Simulation summary

1. Au (gold) [Fm$\bar{3}$m], freestanding NW (wire axis ∥ [110], D = 0.73 nm), periodic cell of 7 atoms, current parallel to the wire, at 300 K: PBEsol + non-self-consistent spin-orbit coupling on rescaled r2SCAN geometries (remark: not checked against measurements) ballistic Landauer conductance at μ − E$_{F}$ = -0.2 eV 4.94 G₀, ballistic Landauer conductance at μ − E$_{F}$ = -0.1 eV 5.00 G₀, ballistic Landauer conductance at μ − E$_{F}$ = +0.1 eV 5.94 G₀, ballistic Landauer conductance at μ − E$_{F}$ = +0.2 eV 6.03 G₀
2. removal of one iodine atom from an isolated SiBrI molecule to leave SiBr: CCSD(T)//ωB97X-D3(BJ) (remark: not checked against measurements) ΔE$_{diss}$(0 K) 2.82 eV
3. bare W(110), reaction C3H9Si* + H2O → C3H10Si + OH* at a full inhibitor layer of chlorotrimethylsilane (bound by SiMe3Cl → SiC3H9* + Cl*; 2.0 per nm²), 1.48 nm² cell: optB88-vdW//r2SCAN+rVV10 (remark: r2SCAN+rVV10 missed its lab check on layers' densities and losses) reaction energy including product desorption, relative to the separated reactants -0.09 eV
4. anti-aligned bilayer SnS$_{2}$ under interlayer sliding (initial stacking AbC AcB, final stacking AbC BaC), under 2 GPa of vertical compressive stress, atomic planes lettered upward, capitals mark anions: r2SCAN+rVV10 (remark: not checked against measurements) 2D elastic coefficient C11 for an individual layer 81.4 N/m, 2D elastic coefficient C12 for an individual layer 19.9 N/m
5. aqueous cleavage of the Hf-O bond of HfF3-OSi(OH)3 (a cluster model of a silicate of Hf) by acid hydrolysis with H3O⁺, hydrolysis reaction, 3 additional explicit waters, etchant concentration 1 mol/L: r2SCAN-D4/SMD//B3LYP-D4 (remark: this method missed its lab check; the change with temperature is unreliable; the metal has fewer neighbors than in many solids, so may react far more easily than its film; the metal may hold too few waters; ωB97M-V's barriers on metals are below measured ones; forms with a further bridge, which can be much lower, were left out) log10 of the pseudo-first-order Eyring rate constant per bond in s⁻¹ at 80 °C and 1 mol/L etchant 8.0, log10 of the pseudo-first-order Eyring rate constant per bond in s⁻¹ at 160 °C and 1 mol/L etchant 8.8
6. amorphous phase of In-Ga-Zn-O with 4:2:3 cation stoichiometry, In atom (bonded to 6 O; 3.87 Å from the defect) at an O vacancy holding one H (charge +1; as H on metal; the missing O was bonded to 1 In, 1 Ga and 2 Zn; nearest metals Zn at 1.8 Å, Zn at 2.1 Å, In at 2.5 Å, Ga at 2.9 Å and Zn at 3.4 Å): LAK on r2SCAN geometries (remark: such values missed their lab check, which had only other elements; a learned potential made the glass) ¹¹⁵In nuclear quadrupole coupling constant (C_Q) -154 MHz
7. gas-phase dissociation GaH2(OEt) → GaH(OEt) + H: PBE0-D3(BJ)//ωB97X-D3(BJ) (remark: not checked against measurements) ΔE$_{diss}$(0 K) 3.22 eV
8. polar orthorhombic (Pca21) ZrO2 with Ga on 3.12% of the cation sites and Nb on 3.12% of the cation sites, stress-free, one quasi-random Zr30GaNbO64 cell, single domain, axis 1 the long one and 3 along the polarization as counted from fluorite: DFT-r2SCAN (remark: not checked against measurements) stiffness coefficient C11 319 GPa, stiffness coefficient C22 376 GPa, stiffness coefficient C33 379 GPa, stiffness coefficient C23 123 GPa, stiffness coefficient C13 91 GPa, stiffness coefficient C12 118 GPa
9. Cu (copper) [Fm$\bar{3}$m], decohesion at a (111) layer of ruthenium atoms substituting for copper, Γ_Ru = 4.52 nm⁻² (1 per 4 primitive 2D cells), cell charge q = 0, cleaved between atomic planes spaced by 2.06 Å: DFT-r2SCAN unrelaxed W$_{sep}$ at large separation 3.379 J m⁻²
10. hydrolysis of the Si–C bond in Si(CH$_{2}$SiH$_{3}$)$_{2}$(OH)-CH$_{2}$SiH$_{3}$ (a cluster model of SiC or SiCO) by water in aqueous solution, extra explicit H2O: 3, medium: pure water, mechanism: direct with no adduct: ωB97M-V/SMD//B3LYP-D4 (remark: this method missed its lab check) Gibbs free energy of the reactant complex relative to the separated reactants at 25 °C 12.9 kJ/mol, Gibbs energy of the transition state relative to the separated reactants (Si-O forms, Si-C breaks and H transfer, 25 °C) 183.3 kJ/mol, relative free energy of the product complex (PC) at 25 °C, with the sum of the isolated reactants set to zero -73.9 kJ/mol
11. aqueous [Ru(C7H3NO4)(H2O)3]⁺, octahedral, doublet, ligand bound by 2 carboxyl O and 1 ring N; ligand, in any protonation state: dipicolinate: B3LYP-D4/C-PCM with 12 explicit outer waters ⟨r(Ru–N_ring)⟩ 1.948 angstrom, Ru–O(ligand carboxyl) bond distance (mean) 2.064 angstrom, mean bond length ⟨Ru–O$_{w}$⟩ 2.066 angstrom, number of hydrogen bonds accepted from the solute by outer-shell water molecules 6, number of hydrogen bonds donated to the solute by outer-shell water molecules 5
12. amorphous phase of In-Ga-Zn-O with 3:1:2 cation stoichiometry, O atom (of those within 4 Å) whose 1s level changes most at an O vacancy holding one H (charge +1): HSE06 on r2SCAN geometries (remark: such values missed their lab check; a learned potential made the glass; some sites aren't minima in HSE06; some sites include a lasting rearrangement of the glass) mean magnitude of the ¹⁷O quadrupolar coupling constant C_Q over 19 sites 4.12 MHz, smallest absolute ¹⁷O NQCC (C_Q) of 19 oxygen sites 1.24 MHz, maximum magnitude of the ¹⁷O quadrupolar coupling constant C_Q over 19 sites 5.86 MHz, spread (1 s.d.) in the absolute value of the nuclear quadrupole coupling constant C_Q of ¹⁷O among 19 sites 1.24 MHz
13. t-ZrO$_{2}$ (space group P42/nmc) co-doped with 3.12% La and 3.12% Y on cation sites plus 1.56% compensating V_O per O site, relaxed lattice parameters and positions (zero stress), one Zr$_{30}$LaYO$_{63}$ SQS, no configurational averaging: r2SCAN+rVV10 mean net Bader charge of La 2.14 e, mean net Bader charge of Zr 2.69 e, mean net Bader charge of Y 2.27 e, mean net Bader charge of O -1.35 e
14. gas-phase ion-pair formation e⁻ + AlMeF2 → AlF2⁻ + CH3⁺ + e⁻: B2GP-PLYP-D3(BJ)//ωB97X-D3(BJ) (remark: not checked against measurements) E$_{th}$ (thermochemical, 0 K) 11.44 eV
15. gas-phase ion-pair formation e⁻ + WCl5(SMe) → WCl5⁻ + SMe⁺ + e⁻: PBE0-D3(BJ)//ωB97X-D3(BJ) (remark: not checked against measurements) E$_{th}$ (thermochemical, 0 K) 7.27 eV
16. a single Co adatom on Al(111): transition-state theory on PBEsol with r2SCAN+rVV10's prefactor (remark: the same calculation in r2SCAN+rVV10 missed its lab check on barriers; functionals disagree on its spin; the prefactor is assumed, and may be tenfold off) atomic exchange rate per path, adatom with surface atom, at 25 °C 9.1e+10 s⁻¹
17. aqueous cleavage of the Hf-O bond of Hf(OH)3-OZr(OH)3 (a cluster model of doped or mixed HfO2) by HF with H3O⁺, +3 explicit H2O, 1 M etchant in already associated form, alternative to the lowest route found, entering ligand binds the metal first: r2SCAN-D4/SMD//B3LYP-D4 (remark: this method missed its lab check; the metal has fewer neighbors than in many solids, so may react far more easily than its film; the metal may hold too few waters; ωB97M-V's barriers on metals are below measured ones; forms with a further bridge, which can be much lower, were left out) largest free energy barrier at 25 °C measured from the reactants or any preceding minimum 70.8 kJ/mol
18. model native oxide of Mo: a-MoO$_{3}$, 4.1 OH nm⁻², reaction Hf(OiPr)4 → Hf(OiPr)3* + OiPr* (Hf(OiPr)4 = tetraisopropoxohafnium), 1.46 nm² supercell, gas pressure 10 Pa: transition-state theory on r2SCAN+rVV10 (remark: this method missed its lab check on sticking probabilities; from a constrained structure, not a true saddle; includes a rearrangement of the surface; one patch of a glass that a learned potential made; with estimated vibrations) log10 of the pre-exponential factor for the reaction from the adsorbed state in s⁻¹ at 250 °C 13.1, log10 of the forward rate constant from the adsorbed state (s⁻¹) at 250 °C 9.6
19. wurtzite InN [P63mc], interstitial Ta: DFT-HSE06 (remark: a lower state may be missing; a further charge may be stable; the guest may have taken a host atom's site; this method missed its lab check) maximum stable charge state 5 e
20. Zn–In pair (neutral atoms, isolated), zero of energy at infinitely separated atoms, lowest electronic state obtained: scalar-relativistic PBE0 (remark: not checked against measurements) interatomic potential at 0.7 Å 679.3 eV, interatomic potential at 0.8 Å 418.6 eV, interatomic potential at 0.9 Å 265.6 eV, interatomic potential at 1 Å 168.9 eV, interatomic potential at 1.1 Å 105.8 eV, interatomic potential at 1.2 Å 67.04 eV
21. the reaction (Cp)* → cyclo[CCHCHCHCH]* + H* on Ru(10-15): rev-vdW-DF2 (remark: this method missed its lab check) activation energy (E$_{a}$) relative to the adsorbed reactant state 0.40 eV
22. P42/nmc-phase Hf$_{0.5}$Zr$_{0.5}$O$_{2}$ whose cation sites are 6.25% Gd and whose O sites are 1.56% vacant, the vacancies compensating the dopant, epitaxially strained to the (001) plane of the polar phase at 0% biaxial strain, in its own lowest-energy orientation, single Hf$_{15}$Zr$_{15}$Gd$_{2}$O$_{63}$ SQS: DFT-r2SCAN (remark: not checked against measurements) short lattice constant of the pseudocubic cell 5.070 angstrom, second-longest pseudocubic lattice parameter 5.118 angstrom, longest pseudocubic lattice constant 5.284 angstrom
23. an O vacancy with added H near the interface of amorphous SiO2 on amorphous InGaZnO4 (model 2), 0.5 Å into the amorphous InGaZnO4 from interface 1: DFT-HSE06 (remark: one site in one model; includes a wider rearrangement of the stack; a lower structure may be missing; the passivant doesn't stay bonded at the defect; not checked against measurements) passivation energy with respect to molecular H$_{2}$ for E$_{F}$ at midgap of amorphous InGaZnO$_{4}$ (exothermic < 0) -1.59 eV
24. splitting of chemisorbed SiH$_{2}$I into adsorbed SiHI and a hydrogen adatom on Si-terminated C54-type TiSi$_{2}$(111): harmonic transition-state theory on optB88-vdW//rev-vdW-DF2 (remark: the same calculation in rev-vdW-DF2 missed its lab check on barriers) base-10 logarithm of the forward reaction rate constant in s⁻¹ at 200 °C 9.4, base-10 logarithm of the forward reaction rate constant in s⁻¹ at 300 °C 10.0, base-10 logarithm of the forward reaction rate constant in s⁻¹ at 400 °C 10.4, log10 of the reverse rate coefficient in s⁻¹ per surface site at 300 °C, for unit coverages of the reacting species 9.0